Calculations on W6RhPt in P4/mmm, #123 with r2SCAN meta-GGA yield a density of states within about 0.2 eV of the Fermi energy of 0.815 states/eV per atom.
Calculations on V2OTeI2 in P4mm, #99 with r²SCAN+rVV10 yield a density of states within about 0.2 eV of the Fermi energy of 0.911 states/eV per atom.
Calculations on VW2N3 in Amm2, #38 (under +4.5% shear between [010] and [100]) with DFT (PBEsol) yield a density of states within about 0.2 eV of the Fermi energy of 0.497 states/eV per atom.
With DFT-LDA, we obtain for Ni2GeSi in P21/m a density of states within about 0.2 eV of the Fermi energy of 0.292 states/eV per atom.
Calculations on RuB4 (ruthenium tetraboride) in Pnnm, #58 (ε = +2.4% along [100], all other strain components zero) with DFT (PBE) yield a density of states within about 0.2 eV of the Fermi energy of 0.268 states/eV per atom, an E_strain of 5.413 meV atom⁻¹ and an axial stress under uniaxial loading (tensile positive) of 8.562 GPa.
With r2SCAN meta-GGA, we obtain for Hf7V in P-6m2 (remark: doubtful) a density of states within about 0.2 eV of the Fermi energy of 1.096 states/eV per atom.
Calculations on VGe2Sb in R3m with DFT (PBEsol) yield a density of states within about 0.2 eV of the Fermi energy of 0.752 states/eV per atom and an avg. Fermi velocity v_F of 2.527 10⁵ m/s.
With DFT (PBEsol), we obtain for Cu6InBi in Pmm2 (+3.6% biaxial strain in the (001) plane, other dimensions held) a density of states within about 0.2 eV of the Fermi energy of 0.310 states/eV per atom.
With WC, we obtain for VCrB7C in Pm, #6 (+0.75% (001) biaxial strain) a density of states within about 0.2 eV of the Fermi energy of 0.132 states/eV per atom, an E_strain of 1.780 meV atom⁻¹ and an average of the two in-plane principal stresses (tension taken as positive) of 4.683 GPa.
With DFT (PBEsol), we obtain for Ag3Cu3Sn2 in Pmm2 (at 10 GPa) a density of states within about 0.2 eV of the Fermi energy of 0.257 states/eV per atom.
Calculations on TaSiC2 in P6_3mc, #186 with r2SCAN meta-GGA yield a density of states within about 0.2 eV of the Fermi energy of 0.332 states/eV per atom.
With optB88-vdW, we obtain for CoNi3Si4 in R3, #146 a density of states within about 0.2 eV of the Fermi energy of 0.278 states/eV per atom.
With r2SCAN meta-GGA, we obtain for YCo2Pb2 in I4/mmm a density of states within about 0.2 eV of the Fermi energy of 0.819 states/eV per atom, a spin polarisation near the Fermi level of -49.45 % and a max. atomic spin moment m_s of 1.377 μB.
With rSCAN, we obtain for TaNbAsP in Imm2, #44 (7.5 GPa) a density of states within about 0.2 eV of the Fermi energy of 0.145 states/eV per atom.
With DFT (PBE), we obtain for BaSrCoNiO5 in Pmmm a density of states within about 0.2 eV of the Fermi energy of 0.812 states/eV per atom, a spin polarisation near the Fermi level of -87.48 % and a max. atomic spin moment m_s of 2.356 μB.
With BLYP, we obtain for Co3Cu2 in P-3m1, #164 (+2.4% strain applied along the [0001] axis) a density of states within about 0.2 eV of the Fermi energy of 0.693 states/eV per atom, a spin polarisation near the Fermi level of -52.63 % and a max. atomic spin moment m_s of 1.549 μB.